Formula	Space group	System	Method	Remark	Result
bare Mo(110)	-	C atom (bonded to H, 2 C and Ni, and to Mo of the surface; one of 2 alike) of intact adsorbed NiCp2, coverage 0.89 per nm²	RPBE ΔSCF on r²SCAN+rVV10 geometries	not checked against measurements; partly dissociated, with a bond stretched by over 18%; at best metastable, as a reacted form is lower	C 1s BE shift from C with 4 bonded H neighbors in CH4 vapor (WF of the adsorbate-free surface added) -2.23 eV
p(2×2) asymmetric-dimer reconstruction of clean Ge(100)	-	C atom (in C2H6N; bonded to 3 H and N; one of 2 alike) of the adsorbed product of the step Zr(NMe2)4 → Zr(NMe2)3* + NMe2*, coverage 0.78 per nm²	r²SCAN ΔSCF on r²SCAN+rVV10 geometries	not checked against measurements; the product may have lower forms	ΔE_B C 1s relative to Zr(NMe2)4 in the gas phase, C with 3 H and N neighbours, averaged over 8 atoms -0.86 eV; initial-state part of the C 1s shift (relative to C bonded to 3 H and N in gaseous Zr(NMe2)4, a mean over 8 such atoms) 0.80 eV; relaxation (final-state) contribution to the C 1s core-level shift relative to C bonded to 3 H and N in gaseous Zr[N(CH3)2]4, mean over 8 such atoms -1.66 eV
bare m-ZrO2(-111) surface	-	C atom (in C5HF6O2; bonded to 3 F and C; one of 2 alike) of reacted hexafluoroacetylacetone (enol) (split into C5HF6O2 (on Zr) and H (on O)), coverage 0.75 per nm²	HSE06 ΔSCF on r²SCAN+rVV10 geometries	not checked against measurements; other products may be lower	ΔBE(C 1s) relative to the C bonded to 3 F and C in gaseous hfacH, average of 2 such atoms -1.16 eV
(101)-oriented α-cristobalite SiO2 with a single-silanol surface concentration of 4.9 × 10¹⁴ cm⁻²	-	C atom (in CH5O3Si; bonded to 3 H and Si) of the adsorbed product of the step O-SiH2Me* + O3 → O-SiHMe(OOOH)* (earlier: SiH3Me binds at O-H and loses H as H2), coverage 0.61 per nm²	r²SCAN ΔSCF on r²SCAN+rVV10 geometries	not checked against measurements; the product may have lower forms	core-level C 1s binding-energy shift (relative to C bonded to 3 H and Si in gaseous SiH3Me) -0.53 eV; initial-state part of the C 1s shift (relative to C bonded to 3 H and Si in gaseous SiH3Me) 0.24 eV; final-state (screening) part of the C 1s shift (relative to C bonded to 3 H and Si in gaseous SiH3Me) -0.77 eV
am-HfO2 with a surface OH concentration of 6.7 per nm²	-	C atom (bonded to 2 H and 2 C; one of 2 alike) of intact adsorbed BuOH, coverage 0.84 per nm²	r²SCAN ΔSCF on r²SCAN+rVV10 geometries	not checked against measurements; one small patch, and a learned potential made the glass	core-level C 1s binding-energy shift (relative to C bonded to 2 H and 2 C in gaseous BuOH, a mean over 2 such atoms) -0.82 eV; initial-state part of the C 1s shift (relative to C bonded to 2 H and 2 C in gaseous BuOH, a mean over 2 such atoms) 0.37 eV; final-state (screening) part of the C 1s shift (relative to C bonded to 2 H and 2 C in gaseous BuOH, a mean over 2 such atoms) -1.19 eV
Ru(0001) with one fcc-bound H atom per top-layer Ru atom	-	C atom (in C8H21HfO4; bonded to 2 H, O and C; C-O 1.41 Å, C-C 1.52 Å; one of 3 alike) of reacted Hf(OEt)4 (turned into C8H21HfO4 (with H from the slab, on Ru)), coverage 0.63 per nm²	PBEsol ΔSCF on r²SCAN+rVV10 geometries	not checked against measurements; other products may be lower	core-level C 1s binding-energy shift (relative to C bonded to 2 H, O and C in gaseous Hf(OEt)4, after adding the adsorbate-free surface's work function) -0.85 eV
α-aluminium oxide	R-3c, no. 167	C–Zr complex (C_{Al}–Zr_{Al}), charge +2, atom: C with 3 O at 1.30 Å, part of the defect	HSE06 ΔSCF on r²SCAN geometries	such values missed their lab check	C 1s core-level binding energy shift relative to substitutional C on the Al site in charge state +1 0.28 eV
clean Ta(110)	-	C atom (in C5H5; bonded to H and 2 C, and to Ta of the surface) of the adsorbed product of the step RuCp2 → Ru(C5H5)* + C5H5*, coverage 0.81 per nm²	PBEsol ΔSCF on r²SCAN+rVV10 geometries	not checked against measurements; the product may have lower forms	work-function-corrected C 1s BE shift (adsorbate-free surface Φ added) relative to C bonded to H, 2 C and Ru in gas-phase Ru(C5H5)2 -1.32 eV
clean W(110)	-	C atom (bonded to 3 H and N; one of 4 alike) of intact adsorbed Hf(NEtMe)4, coverage 0.67 per nm²	r²SCAN ΔSCF on r²SCAN+rVV10 geometries	not checked against measurements	core-level C 1s binding-energy shift (relative to C bonded to 3 H and N in gaseous Hf(NEtMe)4, a mean over 4 such atoms, after adding the adsorbate-free surface's work function) -0.41 eV; initial-state part of the C 1s shift (relative to C bonded to 3 H and N in gaseous Hf(NEtMe)4, a mean over 4 such atoms, after adding the adsorbate-free surface's work function) 1.89 eV; final-state (screening) part of the C 1s shift (relative to C bonded to 3 H and N in gaseous Hf(NEtMe)4, a mean over 4 such atoms, after adding the adsorbate-free surface's work function) -2.30 eV
clean Al(111)	-	C atom (bonded to 3 H and C; one of 4 alike) of intact adsorbed Si(OEt)4, coverage 0.91 per nm²	PBEsol ΔSCF on r²SCAN+rVV10 geometries	not checked against measurements; the hole is probably overscreened in this small cell; a charge-transfer final state, so the main line may lie higher	core-level C 1s binding-energy shift (relative to C bonded to 3 H and C in gaseous Si(OEt)4, after adding the adsorbate-free surface's work function) -0.02 eV
bare, unpassivated (110) InP	-	C atom (bonded to H, 2 C and Hf; one of 5 alike) of intact adsorbed HfCp(NMe2)3, coverage 0.68 per nm²	r²SCAN ΔSCF on r²SCAN+rVV10 geometries	not checked against measurements	BE(C 1s) − BE(C 1s of C bonded to H, 2 C and Hf in gaseous HfCp(NMe2)3) 0.18 eV; initial-state part of the C 1s shift (relative to C bonded to H, 2 C and Hf in gaseous HfCp(NMe2)3) 1.22 eV; final-state part of the C 1s core-level shift relative to C bonded to H, 2 C and Hf in gas-phase HfCp(NMe2)3 -1.04 eV
clean Cu(111)	-	C atom (in C2H6In; bonded to 3 H and In; one of 2 alike) of the adsorbed product of the step InMe3 → InMe2* + Me*, coverage 1.14 per nm²	r²SCAN ΔSCF on r²SCAN+rVV10 geometries	not checked against measurements; the product may have lower forms	C 1s CLS (ref.: C bonded to 3 H and In in InMe3 gas, WF of adsorbate-free surface added) -1.46 eV; initial-state part of the C 1s shift (relative to C bonded to 3 H and In in gaseous InMe3, after adding the adsorbate-free surface's work function) 0.72 eV; final-state (screening) part of the C 1s shift (relative to C bonded to 3 H and In in gaseous InMe3, after adding the adsorbate-free surface's work function) -2.18 eV
4H-carborundum	P6_3mc, no. 186	vacancy–F complex (Va_{Si}–F_{i}), 4H polytype, charge -3, on the Si site with 4 C at 1.88 to 1.89 Å, atom: C with 1 F at 1.42 Å and 3 Si at 1.86 to 1.89 Å, 1.4 Å from the defect	r²SCAN ΔSCF	such values missed their lab check	ΔE_B(C 1s) relative to the same site in the perfect lattice 0.56 eV; C 1s core-level binding energy shift relative to the average over C sites in the perfect crystal 0.54 eV; initial-state contribution to the C 1s core-level shift relative to the same site in the perfect crystal 0.36 eV; final-state relaxation contribution to the C 1s BE shift from the perfect-lattice value at the same site 0.20 eV
Si0.5Ge0.5(100)-(2×1), with one H on each dimer atom	-	C atom (in C4H12NSi; bonded to 3 H and C; one of 2 alike) of the adsorbed product of the step Si-H* + SiH2(NEt2)2 → Si-SiH2(NEt2)* + HNEt2, coverage 0.82 per nm²	HSE06 ΔSCF on r²SCAN+rVV10 geometries	not checked against measurements; one random arrangement of the alloy; the product may have lower forms	C 1s CLS referenced to C bonded to 3 H and C in the free SiH2(NEt2)2 molecule -0.80 eV
NH2- and NH-covered beta-phase Si3N4(0001) (6.0 and 6.0 per nm², respectively)	-	C atom (in C4H15HfN4; bonded to 3 H and N; one of 4 alike) of the adsorbed product of the step N-Hf(NMe2)3* + N2H4 → N-Hf(NMe2)2(NHNH2)* + HNMe2 (earlier: Hf(NMe2)4 binds at N-H and loses NMe2 as HNMe2), coverage 0.67 per nm²	PBEsol ΔSCF on r²SCAN+rVV10 geometries	not checked against measurements; the product may have lower forms	core-level C 1s binding-energy shift relative to C bonded to 3 H and N in gaseous Hf(NMe2)4, a mean over 8 such atoms -1.67 eV
Y2O3(111) (bixbyite, fluorinated, bridging F at 3.1 nm⁻²)	-	C atom (in C5H7O2; bonded to O and 2 C; one of 2 alike) of reacted acetylacetone (enol) (split into C5H7O2 (on Y) and H (on O)), coverage 0.52 per nm²	PBEsol ΔSCF on r²SCAN+rVV10 geometries	not checked against measurements; other products may be lower; less sure, as electrons probably drifted into a level that the hole pulls down	ΔE_B(C 1s) relative to C bonded to O and 2 C in the free Hacac molecule, C–O 1.25 Å, C–C 1.43–1.50 Å -1.08 eV